## the reaction C2H2* → 2 CH* on Si-terminated tetragonal WSi2(112)
rev-vdW-DF2 results
remark: not checked against measurements; the surface itself rearranges
ΔEr (each adsorbed species calculated separately): -0.70 eV